DFT-PBEsol gives the band of the rock of CH3 bonded to C (mixed with the C-C stretch of CH3 bonded to C; 2 modes per cell) at the reacting site after the step O-H* + Ru(EtCp)(dmpd) → O-Ru(EtCp)* + Hdmpd (dmpd = 2,4-dimethylpentadienyl) on SiO₂(101) (α-cristobalite, 4.9 single silanols/nm²) (1.6 nm² cell) (remark: not checked against measurements; the product may have lower forms; rough, from few k-points) an in-plane IR intensity per cell (x + y) of 9.3 km/mol.